Task: estimate the PBEsol result for GeSi<sub>11</sub>C<sub>2</sub> (R3m, no. 160).
Answer: N(E) within ~0.4 eV of E<sub>F</sub> 0.129 states/eV per atom, G<sub>VRH</sub> 56.86 GPa, Hill-averaged Young's modulus 143.2 GPa, C11 158.9 GPa, C12 55.95 GPa and C13 58.15 GPa

Q: What does r2SCAN give for ZnCN2 (C2/m)?
A: The theoretical density is 4.120 g/cm³, the average nearest-neighbor distance is 1.465 Å and the mean interatomic distance between zinc and its 6 nearest neighbouring atoms is 2.175 Å.

Task: estimate the LDA+SOC result for SrY2Te4 (P2/m).
Answer: calculated band gap 0.3 eV

Q: What does revTPSS give for TaHfB<sub>4</sub> (P6/mmm, no. 191)?
A: The formation enthalpy is -0.9 eV/atom.

Task: estimate the PBEsol result for YLaSe<sub>2</sub> (P4/mmm, no. 123).
Answer: compression modulus 82 GPa

Q: What does LAK give for ZnCAs2 (R-3m)?
A: The mean atomic volume is 23 Å³ per atom.

Q: What does HSEsol give for InLaLi<sub>2</sub>O<sub>4</sub> (I-42m, no. 121) (remark: without LO-TO splitting)?
A: The highest phonon wavenumber at q = 0 (without LO–TO splitting) is 567 cm⁻¹.

Q: What does PBEsol give for ZnBa<sub>2</sub>F<sub>6</sub> (P-3m1, no. 164) (+1.5% uniaxial strain along [0001])?
A: The mean atomic volume is 14 Å³ per atom.

Q: What does WC give for Ca5AsP7 (Cm) (remark: doubtful: it includes the strain energy of another functional's geometry)?
A: The formation enthalpy is -0.9 eV/atom.

Q: What does HSE06 give for SiGe (Pnnm, no. 58) (remark: doubtful: it includes the strain energy of another functional's geometry)?
A: The formation enthalpy is 0.0 eV/atom.

Task: estimate the r2SCAN result for Ru<sub>6</sub>WNbSi<sub>4</sub> (I4/mmm, no. 139) (-1% uniaxial strain along [001]) (remark: without LO-TO splitting).
Answer: highest phonon wavenumber at q = 0 (without LO–TO splitting) 424 cm⁻¹

Q: What does r2SCAN give for AlGa<sub>2</sub>As<sub>3</sub> (P3m1, no. 156) (at 4 GPa)?
A: The calculated band gap is 1.6 eV.

Q: What does LDA give for ZrGe (Cmcm) (-1.5% biaxial strain in the (001) plane) (remark: without LO-TO splitting)?
A: The highest phonon wavenumber at q = 0 (without LO–TO splitting) is 263 cm⁻¹.

Task: estimate the GAM result for CdSrBaF<sub>6</sub> (Imm2, no. 44) (remark: doubtful: it includes the strain energy of another functional's geometry).
Answer: formation enthalpy -3.3 eV/atom

Task: estimate the r2SCAN+rVV10 result for ZnRhPtTa (I-4m2, no. 119).
Answer: N(E) within ~0.2 eV of E<sub>F</sub> 0.281 states/eV per atom and mean Fermi speed 3.200 10⁵ m/s

Q: What does r2SCAN give for Cd<sub>4</sub>SSe<sub>2</sub>Te (P2/m, no. 10)?
A: The theoretical density is 6.745 g/cm³, the average nearest-neighbor distance is 2.839 Å, the unit-cell edge length a is 7.031 Å, the unit-cell parameter b is 4.047 Å, the c lattice constant is 7.035 Å and the cell angle beta (conventional cell) is 109.3 °.

Q: What does rigid-ion Morse (force field) give for ZnMg<sub>2</sub>O<sub>3</sub> (Cc, no. 9) (-2.4% biaxial strain in the (001) plane)?
A: The mean atomic volume is 12 Å³ per atom.

Task: estimate the r2SCAN+D4 result for InAgAt<sub>4</sub> (I-4, no. 82) (-1.6% biaxial strain in the (001) plane).
Answer: ⟨ε<sub>∞</sub>⟩ 5.075 and mean long-wavelength refractive index 2.253

Q: What does r2SCAN give for Ga<sub>2</sub>AgLiS<sub>4</sub> (I-4, no. 82)?
A: The static relative permittivity is 8.

Q: What does PBEsol give for Cs2Ca2AsBi (P4mm) (remark: doubtful: two programs disagree under PBEsol)?
A: The hole conductivity effective mass (directional harmonic mean) is 1.241 m₀.

Q: What does PBEsol give for In5Ga2Sb7 (I-4m2)?
A: The C44 is 28.84 GPa, the isotropic Poisson ratio (VRH) is 0.286, the H<sub>V</sub> (empirical estimate) is 3.370 GPa, the polycrystalline longitudinal sound velocity is 3.629 km/s, the transverse acoustic velocity v<sub>T</sub> in polycrystalline form is 1.987 km/s and the θ<sub>D</sub> from the mean sound velocity is 205.9 K.

Q: What does HSE06 give for CdHe<sub>2</sub>SnF<sub>6</sub> (Fm-3m, no. 225)?
A: The m<sub>e</sub>* is 0.48 m₀.

Task: estimate the PBEsol result for AuMgKSe<sub>2</sub> (P2/c, no. 13) (remark: without LO-TO splitting).
Answer: highest phonon wavenumber at q = 0 (without LO–TO splitting) 306 cm⁻¹

Task: estimate the r2SCANh result for HgCd<sub>3</sub>S<sub>2</sub>Se<sub>2</sub> (R3m, no. 160) (+1% biaxial strain in the (10-10) plane).
Answer: mean atomic volume 27 Å³ per atom